First-principles data

optB88-vdW//rev-vdW-DF2 run on surface reaction CH3CH(CH3)OH_ads → CH3C(CH3)OH_ads + H_ads on Mo(110) with 2.9 × 10¹⁴ cm⁻² of preadsorbed (CH3)3CN, A = 1.75 nm² (remark: the same calculation in rev-vdW-DF2 missed its lab check on clean surfaces' barriers) finished: intrinsic activation energy of the surface step, from the adsorbed reactant = 1.41 eV, TS energy vs. gas-phase reactant = 0.80 eV
optB88-vdW//rev-vdW-DF2 run on RuCl2(CO)3* → RuCl2(CO)2* + CO* on Ru(0001) precovered with 13.8 Al atoms/nm², A = 1.02 nm² (remark: the same calculation in rev-vdW-DF2 missed its lab check on clean surfaces' barriers; an adsorbed state may be short-lived; it may split as it lands; the surface itself rearranges; only an estimate, as no saddle converged) finished: intrinsic activation energy of the surface step, from the adsorbed reactant = 1.26 eV
RPBE//rev-vdW-DF2 run on the reaction CH3CHCH* → CH2CHCH* + H* on Ir(100) finished: intrinsic activation energy of the surface step, from the adsorbed reactant = 0.55 eV
RPBE//rev-vdW-DF2 run on surface reaction CH3CH2I_ads → C2H5_ads + I_ads on Rh(111) with 9.9 × 10¹⁴ cm⁻² of preadsorbed CO, A = 1.01 nm² (remark: the reactant is unbound in this method, so this means little) finished: intrinsic activation energy of the surface step, from the adsorbed reactant = 1.31 eV